With PET-MAD-S 1.6+D3(BJ) (machine-learned potential), we obtain for SrV₂O₆ (strontium metavanadate) [Fm3̄m] an isotropic aggregate VP of 9.196 km s⁻¹, an isotropic aggregate VS of 5.409 km s⁻¹ and a θD from elastic constants of 791.1 K.